Calculated properties

surface reaction H₂O_ads + Cl_ads → HCl_ads + OH_ads on Si-terminated NiSi₂(111) by RPBE//rev-vdW-DF2 (remark: a lower minimum lies just before the saddle) => Ea relative to separately adsorbed reactants 0.22 eV
trimethyl(pyrrolidino)silane adsorbed on hydroxylated anatase TiO2(001), with 4.7 terminal OH per nm², coverage 0.78 per nm², reacted: SiC7H18N (with H from the surface, unbound) by r2SCAN+rVV10 (remark: not checked against measurements; the real surface's reconstruction is left out; other products may be lower) => E_ads for reactive adsorption from the gas phase (negative if exothermic) -1.46 eV
elementary step *SiI₂OC(CH₃)(CHC(CH₃)(O)) → *SiIOC(CH₃)(CHC(CH₃)(O)) + *I over Ru/Si-terminated RuSi(110) (CsCl type) by optB88-vdW//rev-vdW-DF2 (remark: not checked against measurements) => energy of reaction with all species adsorbed separately -0.07 eV
amorphous GaZnO_x (Ga/Zn = 1/5), Zn atom (with a share of the trapped electrons; neighbours O at 2.02, 2.03 and 2.10 Å; nearest metal Ga at 2.52 Å; 1.68 Å from the defect) at an O vacancy (charge 0; the missing O was bonded to 1 Ga and 2 Zn; nearest metals Ga at 1.6 Å, Zn at 1.7 Å, Zn at 2.4 Å, Zn at 2.8 Å and Zn at 2.8 Å) by HSE06 ΔSCF on r2SCAN geometries (remark: not checked against measurements; a learned potential made the glass) => EB(Zn 2p) − ⟨EB(Zn 2p, defect-free film)⟩ -0.57 eV